Computed values

Crystal; Symmetry; Theory; Result
MgGaAl2; P4/mmm; r2SCAN meta-GGA; "nearest neighbours (Al–Al) 2.88 Å; nearest neighbours (Mg–Ga) 2.88 Å"
RbK4Pu3O12; I4/m; r²SCAN+U; "nearest neighbours (Pu–O) 1.81 Å; nearest neighbours (Rb–O) 2.57 Å; nearest neighbours (K–O) 2.84 Å"
orthorhombic Bi2ScBa2; Ibam, No. 72; r²SCAN+rVV10; "nearest neighbours (Sc–Bi) 2.96 Å; nearest neighbours (Ba–Bi) 3.55 Å"
cubic InRbCs2F6; Fm-3m, No. 225; r2SCAN meta-GGA; "nearest neighbours (In–F) 2.08 Å; nearest neighbours (Rb–F) 2.65 Å; nearest neighbours (Cs–F) 3.36 Å"
orthorhombic Ag2CsSbSe4; I222, No. 23; r²SCAN+rVV10; "nearest neighbours (Sb–Se) 2.50 Å; nearest neighbours (Ag–Se) 2.53 Å; nearest neighbours (Cs–Se) 3.57 Å"
cubic Al12Mg17; I-43m, No. 217; r2SCAN meta-GGA; "nearest neighbours (Al–Al) 2.68 Å; nearest neighbours (Mg–Al) 2.87 Å; nearest neighbours (Mg–Mg) 3.03 Å"
monoclinic Sn5GeSe6; C2/m, No. 12; r²SCAN+rVV10; "nearest neighbours (Ge–Se) 2.86 Å; nearest neighbours (Sn–Se) 2.93 Å"
triclinic C12H18N2O4; P-1, No. 2; r²SCAN+rVV10; "nearest neighbours (H–O) 1.07 Å; nearest neighbours (C–H) 1.09 Å; nearest neighbours (H–N) 1.11 Å; nearest neighbours (C–O) 1.23 Å; nearest neighbours (C–N) 1.47 Å"
rhombohedral Bi2PbTe2Se2; R-3m, No. 166; r²SCAN+rVV10; "nearest neighbours (Bi–Te) 3.04 Å; nearest neighbours (Pb–Se) 3.06 Å"
BaBe(AsO4)F; Cc; r2SCAN meta-GGA; "nearest neighbours (Be–F) 1.56 Å; nearest neighbours (Be–O) 1.62 Å; nearest neighbours (As–O) 1.67 Å; nearest neighbours (Ba–O) 2.75 Å"
hexagonal Eu7H12Cl2; P-6, No. 174; r2SCAN meta-GGA; "nearest neighbours (Eu–H) 2.33 Å; nearest neighbours (Eu–Cl) 3.02 Å"
orthorhombic PtTi2Si2; Immm, No. 71; r2SCAN meta-GGA; "nearest neighbours (Si–Si) 2.29 Å; nearest neighbours (Pt–Si) 2.38 Å; nearest neighbours (Ti–Si) 2.67 Å"
tetragonal TaTiSi2Sb2; P4mm, No. 99; r2SCAN meta-GGA; "nearest neighbours (Si–Si) 2.57 Å; nearest neighbours (Ti–Si) 2.67 Å; nearest neighbours (Ta–Si) 2.68 Å; nearest neighbours (Ti–Sb) 2.80 Å; nearest neighbours (Ta–Sb) 2.85 Å"
orthorhombic Al8Ga3Sr3; Immm, No. 71; r2SCAN meta-GGA; "nearest neighbours (Ga–Al) 2.64 Å; nearest neighbours (Al–Al) 2.71 Å; nearest neighbours (Sr–Ga) 3.25 Å; nearest neighbours (Sr–Al) 3.32 Å"
trigonal Ru3Ba6O14; P3, No. 143; r2SCAN meta-GGA; "nearest neighbours (Ru–O) 1.78 Å; nearest neighbours (Ba–O) 2.56 Å"
orthorhombic C6H4Ag2N8; Pna2_1, No. 33; r²SCAN+rVV10; "nearest neighbours (C–H) 1.08 Å; nearest neighbours (N–N) 1.17 Å; nearest neighbours (C–N) 1.34 Å; nearest neighbours (C–C) 1.38 Å; nearest neighbours (Ag–N) 2.19 Å"
orthorhombic Cd3Li13; Amm2, No. 38; r2SCAN meta-GGA; "nearest neighbours (Li–Li) 2.83 Å; nearest neighbours (Li–Cd) 2.92 Å"
orthorhombic RuOClF; Imm2, No. 44; r²SCAN+rVV10; "nearest neighbours (Ru–O) 1.83 Å; nearest neighbours (Ru–F) 2.11 Å; nearest neighbours (Ru–Cl) 2.30 Å"
hexagonal SnPdTi; P6_3/mmc, No. 194; r2SCAN meta-GGA; "nearest neighbours (Pd–Sn) 2.64 Å; nearest neighbours (Ti–Ti) 2.94 Å"
monoclinic KNi(N2HS2)(CN)2; P2_1/c, No. 14; r²SCAN+rVV10; "nearest neighbours (N–H) 1.03 Å; nearest neighbours (C–N) 1.17 Å; nearest neighbours (N–S) 1.55 Å; nearest neighbours (Ni–C) 1.81 Å; nearest neighbours (K–N) 2.78 Å"
orthorhombic Ga2PtLa; Cmcm, No. 63; r2SCAN meta-GGA; "nearest neighbours (Pt–Ga) 2.49 Å; nearest neighbours (La–Pt) 3.31 Å"
monoclinic CaMnS2O8; C2/m, No. 12; r²SCAN+U; "nearest neighbours (S–O) 1.46 Å; nearest neighbours (Mn–O) 2.10 Å; nearest neighbours (Ca–O) 2.34 Å"
orthorhombic SnZnNb6; Cmmm, No. 65; r2SCAN meta-GGA; "nearest neighbours (Nb–Zn) 2.79 Å; nearest neighbours (Nb–Nb) 2.81 Å; nearest neighbours (Nb–Sn) 2.86 Å"
trigonal HfH2P2O6; P-3, No. 147; r²SCAN+rVV10; "nearest neighbours (H–P) 1.39 Å; nearest neighbours (P–O) 1.52 Å; nearest neighbours (Hf–O) 2.06 Å"
rhombohedral Sn2Ir3Sc2; R3m, No. 160; r2SCAN meta-GGA; "nearest neighbours (Ir–Sn) 2.70 Å; nearest neighbours (Sc–Ir) 2.70 Å"
monoclinic Eu2O2(SO4) (europium oxysulfate); C2/c, No. 15; r2SCAN meta-GGA; "nearest neighbours (S–O) 1.47 Å; nearest neighbours (Eu–O) 2.30 Å"
tetragonal In2LaSb; P4/mmm, No. 123; r²SCAN+rVV10; "nearest neighbours (In–In) 3.31 Å; nearest neighbours (La–Sb) 3.31 Å"
triclinic C6H13InO3; P1, No. 1; r²SCAN+rVV10; "nearest neighbours (H–C) 1.09 Å; nearest neighbours (C–O) 1.22 Å; nearest neighbours (In–C) 2.15 Å"
monoclinic TaLaN3; P2_1/c, No. 14; r2SCAN meta-GGA; "nearest neighbours (N–N) 1.46 Å; nearest neighbours (Ta–N) 1.98 Å; nearest neighbours (La–N) 2.47 Å"
Ti5SbP2; I4/mcm; r2SCAN meta-GGA; "nearest neighbours (Ti–P) 2.48 Å; nearest neighbours (Ti–Sb) 2.80 Å"
Sr3Pd2Ag3; Cmcm; r2SCAN meta-GGA; "nearest neighbours (Pd–Ag) 2.72 Å; nearest neighbours (Sr–Ag) 3.21 Å"
rhombohedral Zn9CaSr2; R-3m, No. 166; r2SCAN meta-GGA; "nearest neighbours (Zn–Zn) 2.60 Å; nearest neighbours (Ca–Zn) 3.22 Å; nearest neighbours (Sr–Zn) 3.25 Å"